With transition-state theory on r2SCAN-D4//PBE0-D3(BJ), we obtain for the gas-phase reaction In(NHtBu)3 → In(NH2)(NHtBu)2 + Me2C=CH2 (remark: not checked against measurements) a log10(k∞/s⁻¹) at 200 °C of -14.3, a log10(k∞/s⁻¹) at 300 °C of -9.6 and a log10(k∞/s⁻¹) at 400 °C of -6.2.
Calculations on N in place of one Al atom 2.1 Å below the Al/Ru-terminated RuAl(110) surface (N relaxes off the site) with BEEF-vdW on rescaled rev-vdW-DF2 geometries (remark: the same calculation in rev-vdW-DF2 missed its lab check on pure metals; metastable, as a structure with a displaced host atom lies over 1 eV lower) yield an E_form(N_Al) with respect to NH₃(g) − 3/2 H₂(g) and solid Al of 4.65 eV and a solute segregation energy (zero at the corresponding site 4.2 Å deep, negative where this site is more stable) of -0.07 eV.
With rev-vdW-DF2, we obtain for the reaction CH₃CNC* + O* → CH₂CNC* + OH* on the Ru(10-15) surface a dTS(C-H), breaking bond of 1.50 Å, a transition-state H–O distance for the bond being formed of 1.19 Å, a magnitude of the imaginary vibrational wavenumber at the saddle point, slab kept rigid of 1458 cm⁻¹, a net Bader charge of the adsorbate at the transition state of -1.41 e and a ΔE_ZPE‡ for the forward reaction of -0.16 eV.
With CCSD(T)//ωB97X-D3(BJ), we obtain for dissociative electron attachment to gas-phase Co(CO)₂ producing Co(CO)⁻ and CO (remark: not checked against measurements) a thermochemical threshold at 0 K of 0.97 eV.
With DD-RSH-CAM + a hydrogenic model with r2SCAN's band mass, we obtain for an Y atom occupying a Mo lattice site in 3R-MoS₂ (remark: the carriers may be the host's own; this method missed its lab check) a (0/-1) CTL above the VBM of 0.08 eV and a (0/-1) CTL below the CBM of 1.30 eV.
Calculations on the V_Mo–O complex in Mo₃Al [Pm-3n] with r2SCAN (remark: not checked against measurements) yield a common logarithm of the vacancy content per matrix atom that puts half of the O in O–vacancy complexes at 100 °C of -30.5, a common logarithm of the vacancy content per matrix atom that puts half of the O in O–vacancy complexes at 400 °C of -17.1 and a common logarithm of the vacancy content per matrix atom that puts half of the O in O–vacancy complexes at 800 °C of -10.9.
Calculations on the aqueous oxidation of the Ge-H bond of GeH(GeH3)2-H (a cluster model of germanium) by H2O2 (no further explicit waters, etchant at 1 mol/L, one-step oxidation) with LC-ωPBE-D3(BJ)/SMD//B3LYP-D4 (remark: this method missed its lab check; the change with temperature is unreliable; a closed shell was kept, though an open one is lower; B3LYP-D4 and ωB97M-V disagree, so the saddle may be misplaced; ωB97M-V's barriers for Ge and SiGe are far above those from measured etch rates) yield a log10 of the per-bond transition state theory rate in s⁻¹ at 80 °C in 1 M etchant of -15.7.
With r2SCAN + T-matrix and Boltzmann transport, we obtain for a Ni atom occupying an Al lattice site in wurtzite AlN (charge state 0, 3 unpaired spins, defect concentration 1e20 cm⁻³, isotropic average) (remark: this method missed its lab check; leaves out scattering by the defect's spin or reorientation) a lattice thermal conductivity at 300 K with a boundary scattering length of 20 nm of 29.7 W m⁻¹ K⁻¹, a lattice thermal conductivity at 300 K with a boundary scattering length of 100 nm of 63.1 W m⁻¹ K⁻¹ and a lattice thermal conductivity at 300 K with a boundary scattering length of 1000 nm of 111 W m⁻¹ K⁻¹.
Calculations on the reaction Hf* + 4 F* + SiI4(g) → Hf vacancy + HfF3I(g) + SiFI3(g) at a top Hf atom (originally bonded to 5 F and 1 O) on a-HfO₂ with 6.7 F/nm² (1.19 nm² slab cell) with HSE06-D3(BJ)//r2SCAN+rVV10 (remark: r2SCAN+rVV10 missed its lab check on which materials etch; one patch of a glass that a learned potential made; the surface is metastable, as it has a lower form) yield a total reaction energy per atom removed of 3.83 eV.
Calculations on Y₃Os₈B₆ [Fmmm] (crystal structure from r²SCAN, cell edges a, b, c in order of increasing length) with r2SCAN+SOC yield a ⟨vF⟩ of 2.37 ×10⁵ m/s.
Calculations on a C atom (bonded to 3 H and N; one of 2 alike) of intact adsorbed SiMe3(NMe2) on bare Si(100), with buckled dimers (p(2×2)) (coverage 0.85 per nm²) with r2SCAN ΔSCF on r2SCAN+rVV10 geometries (remark: not checked against measurements) yield a C 1s core-electron binding energy (CEBE) relative to that of C with 3 H and one N as bonded neighbours in the free Me3SiNMe2 molecule of -0.03 eV, an initial-state shift ΔE_init(C 1s) relative to C bonded to 3 H and N in a free Me3SiNMe2 molecule of 1.96 eV and a final-state contribution to the C 1s core-level shift relative to C bonded to 3 H and N in gas-phase SiMe3(NMe2) of -1.99 eV.
With CCSD(T)//ωB97X-D3(BJ), we obtain for the dissociative attachment process e + MoClBr₂ → Br⁻ + MoClBr in the gas phase (remark: not checked against measurements) a thermochemical threshold at 0 K of 0.04 eV.
Calculations on an O atom (bonded to 4 In at 2.14 to 2.35 Å) in In-Ga-O in the amorphous phase (In:Ga at. ratio 3:1) (quenched, defect-free, sample ID 1) with r2SCAN with semicore states (remark: such values missed their lab check; a learned potential made the glass) yield a C_Q(¹⁷O) of -2.03 MHz.
Calculations on rutile TiO2 with 1 Sn for Ti in 16 formula units (stress-free, space group Fmmm, the ideal rutile cell's axes a ≤ b, single domain at 0 K and fixed strain) with LDA (remark: the same calculation in r2SCAN+rVV10 missed its lab check; functionals disagree on whether it's polar; undoped rutile TiO2 comes out much too soft) yield a dielectric constant along c between fields of ±1 MV/cm of 249, a Pc(Ec = 1 MV/cm) − Pc(0) for a field along c of 21.97 μC cm⁻² and an energy stored per unit volume in a 1 MV/cm field parallel to c of 9.38 J/cm³.
Calculations on the polar dissociation of an isolated IrCl(OH) molecule to Ir(OH)⁺ and Cl⁻ by electron impact with PBE0-D3(BJ)//ωB97X-D3(BJ) (remark: not checked against measurements) yield a thermochemical threshold at 0 K of 9.19 eV.
Calculations on vacancy-mediated Ti diffusion on the Rh sublattice in fcc Rh (path: the lowest for long-range travel) with RPBE (remark: a rival form or path lies close; the same calculation in PBEsol missed its lab check) yield a lowest principal value of the elastic dipole difference, saddle point minus orientation-averaged ground state (positive = expansive) of 0.4 eV, a second-largest eigenvalue of the migration dipole tensor P_sad − ⟨Pgs⟩, ground state averaged over its orientations, positive sign for dilation of 1.2 eV and a ΔP_max, largest principal elastic dipole of the transition state after subtracting the orientation-averaged ground-state dipole (positive for dilatation of the crystal) of 11.0 eV.